DFT results

a short-circuited Pt(001)/PbTiO3(001)/Pt(001) capacitor with a tetragonal P4mm film (17 cation planes thick, ending in TiO2, fcc Pt strained to fit the film, abrupt single-domain model, with Hf in place of all the outermost cations at its top interface, polarized away from the top interface, planes counted from the interface that the polarization points away from) was studied in r2SCAN+rVV10 (remark: not checked against measurements), where its DOS(E_F) of cation plane 7 equals 1.3e-06 per eV per cation, its DOS(E_F) of cation plane 8 equals 1.2e-07 per eV per cation, its DOS(E_F) of cation plane 9 equals 2e-06 per eV per cation, its DOS(E_F) of cation plane 10 equals 6.5e-07 per eV per cation, its DOS(E_F) of cation plane 11 equals 3.6e-05 per eV per cation and its DOS(E_F) of cation plane 12 equals 1.2e-05 per eV per cation.

[VO2(C2H4O2)(H2O)3]⁺(aq) (octahedral, singlet, ligand bound by 1 carboxyl O, protonated at carboxyl O; ligand, in any protonation state: acetate) was studied in B3LYP-D4/C-PCM with 12 explicit outer waters, where its mean vanadium–carboxyl oxygen bond length equals 2.583 angstrom, its ⟨r(V–O_oxo)⟩ equals 1.620 angstrom, its mean V–O(water) bond distance equals 2.028 angstrom, its number of hydrogen bonds donated to outer-sphere water molecules equals 6 and its H-bond count with outer waters (solute as acceptor) equals 3.

An In atom (bonded to 6 O; to 5 O without the defect; 2.67 Å from the defect) at interstitial H (charge +1; as a hydroxyl; nearest metals In at 2.6 Å, In at 2.7 Å, In at 2.8 Å, In at 2.9 Å and In at 3.0 Å) in non-crystalline In-Ga oxide of metal composition In:Ga = 3:1 was studied in r2SCAN meta-GGA (remark: not checked against measurements; a learned potential made the glass; includes a lasting rearrangement of the glass; without the cell's charged background, about 0.2 eV higher per unit of positive charge; with the core hole its sign may differ), where its initial-state In 1s core-level shift (CLS) from the mean In binding energy in the defect-free film equals 0.25 eV and its initial-state contribution to the In 1s binding energy shift, referenced to the same atom with no defect present equals 0.19 eV.

Within harmonic transition-state theory on optB88-vdW//rev-vdW-DF2, CH3NH2* dissociation to CH3NH* + H* on the NiSi(111) surface exposing both Ni and Si (remark: the same calculation in rev-vdW-DF2 missed its lab check on barriers) is found to have a log10 of the forward rate coefficient in s⁻¹ at 200 °C of 6.6, a log10 of the forward rate coefficient in s⁻¹ at 300 °C of 7.7, a log10 of the forward rate coefficient in s⁻¹ at 400 °C of 8.5, a log10 k_b (s⁻¹ per site, unit coverages) at 300 °C of 1.8 and a log10 of the fraction of gas-phase collisions with the surface that lead to reaction at 300 °C of 0.0.

An As atom (bonded to 3 Rh of the surface) of reacted AsH3 (split into As (on Rh) and 3 × H (on Rh)) on clean Rh(111) surface (at a coverage of 1.01/nm²) was studied in RPBE ΔSCF on r2SCAN+rVV10 geometries (remark: not checked against measurements; other products may be lower), where its shift in As 3d5/2 core ionisation energy (binding energy plus adsorbate-free surface work function) relative to arsenic attached to 3 H in AsH3 gas equals -3.35 eV.

the gas-phase abstraction Ru(dmbd)(CO)3 + H → Ru(CH3C(CH2)C(CH2)CH2)(CO)3 + H2 (dmbd: 2,3-dimethylbutadiene) was studied in PBE0-D3(BJ)//ωB97X-D3(BJ) (remark: the same calculation in ωB97M-V missed its lab check on transition metals' reaction enthalpies), where its enthalpy change of the reaction at 298 K equals -39.5 kJ mol⁻¹.

Within one-shot HSE06 on r2SCAN+rVV10 orbitals and geometries, a substrate-free HfO2 film 6 cation layers thick, cut parallel to the (100) plane of the antipolar Pbca crystal (orientation given for a 10.0 × 5.2 × 5.0 Å bulk cell, each surface carrying 3 adsorbed H2O per 26 Å²) (remark: not checked against measurements; some molecules are loosely bound and turn easily; sensitive to the arrangement of H) is found to have a shift in bulk-based ionization potential from the bare-slab value (averaged over both surfaces) of -0.09 eV.

an isolated Zn⁰–In⁰ atom pair (lowest-energy electronic solution found, vs. two non-interacting atoms) was studied in scalar-relativistic r2SCAN (remark: not checked against measurements), where its pair potential V(r) at r = 1.3 Å equals 42.53 eV, its pair potential V(r) at r = 1.4 Å equals 27.64 eV, its pair potential V(r) at r = 1.5 Å equals 18.21 eV, its pair potential V(r) at r = 1.6 Å equals 11.92 eV, its pair potential V(r) at r = 1.8 Å equals 4.968 eV and its pair potential V(r) at r = 2 Å equals 1.847 eV.

Cr on Ga's site in CuAu-ordered GaAlAs2 (space group P-4m2) (an ordered alloy) was studied in r2SCAN meta-GGA, where its d_min(Cr–As), q = -2 equals 2.50 angstrom and its magnitude of the Cr displacement from its lattice site for defect charge -2 equals 0.02 angstrom.

Within r2SCAN meta-GGA, the hydrogen interstitial neighboring the hydrogen interstitial in BN (space group F-43m) (lowest-energy configuration for each charge state) (remark: not checked against measurements) is found to have a P_min (q = 0), lowest principal value of the elastic dipole tensor P_ij (P > 0 for expansion) of 12.6 eV, a middle principal value of the elastic dipole tensor P_ij at q = 0 (positive = expands the crystal) of 12.6 eV and a highest principal component of the elastic dipole tensor, P_max (charge state 0, positive for expansion of the host) of 30.6 eV.

The reaction MoCl5 → MoCl4* + Cl* at a full inhibitor layer of butylamine (bound by BuNH2 → C4H10N* + ½ H2; 5.6 per nm²) on clean TiN(100) surface (slab cell with a surface area of 1.78 nm²) was studied in rev-vdW-DF2//r2SCAN+rVV10 (remark: not checked against measurements; a product has no bond to the surface, and might desorb), where its ΔE_rxn (separated reactants → adsorbed products) equals -1.39 eV.

A full inhibitor layer of pivalic acid (bound by tBuCOOH → C5H9O* + O* + ½ H2) on clean Mo(110) surface (1.54 nm² surface unit cell, packing density 2.6 molecules/nm²) was studied in r2SCAN+rVV10 (remark: the first product reacted further), where its largest opening diameter after removal of the most weakly bound molecule equals 4.5 angstrom, its fraction of the surface shadowed by the molecules' van der Waals spheres equals 0.90, its largest gap diameter equals 1.4 angstrom and its mean vertical distance from the surface to the molecules' topmost atoms equals 5.0 angstrom.

the gas-phase dissociative ionization e⁻ + InMe(OAc) → InMe⁺ + OAc + 2 e⁻ was studied in r2SCAN-D4//ωB97X-D3(BJ) (remark: not checked against measurements), where its E_th (thermochemical, 0 K) equals 10.06 eV.

An O vacancy (charge +1; the missing O was bonded to 3 Ga; nearest metals Ga at 1.7 Å, Ga at 2.7 Å, Ga at 3.2 Å, Zn at 3.3 Å and Zn at 3.4 Å) in a-In–Ga–Zn–O with cation ratio In:Ga:Zn = 1:2:1 was studied in r2SCAN meta-GGA (remark: not checked against measurements; a learned potential made the glass; this form is never the stable one in HSE06), where its standard deviation σ of the entire In, Ga and H hyperfine pattern in ESR equals 152.7 mT, its residual In, Ga and H hyperfine-induced ESR width without the dominant nucleus (SD of the full spectrum about its centre) equals 11.1 mT and its spin delocalization (participation ratio, fraction of the ~170-atom cell) equals 0.020.

Within B2GP-PLYP-D3(BJ)//ωB97X-D3(BJ), the gas-phase dissociative ionization e⁻ + BCl2(NMe3) → BCl2 + NMe3⁺ + 2 e⁻ (remark: not checked against measurements) is found to have an E_th (thermochemical, 0 K) of 9.15 eV.

Within LAK on r2SCAN geometries, an O atom (bonded to 1 In, 1 Ga and 1 Zn; 2.43 Å from the defect) at an O vacancy holding one H (charge +1; as H on metal; the missing O was bonded to 2 In and 1 Zn; nearest metals In at 1.9 Å, Zn at 2.3 Å, In at 2.6 Å, Ga at 2.9 Å and Ga at 3.3 Å) in a-In–Ga–Zn–O with cation ratio In:Ga:Zn = 3:2:1 (remark: such values missed their lab check; a learned potential made the glass; includes a lasting rearrangement of the glass) is found to have a nuclear quadrupole coupling constant C_Q of ¹⁷O of 5.32 MHz.